ScNiF6 (R-3)
functional: PET-OMat-S (machine-learned potential)
remark: doubtful: the cell is unstable against strain in DFT
G_VRH: 30.44 GPa
polycrystalline Young's modulus (Hill): 64.69 GPa
ν_H: 0.062
longitudinal wave velocity of the polycrystalline aggregate: 4.464 km/s
v_t (polycrystal): 3.050 km/s
elastic-constant Debye temperature T_D: 412.4 K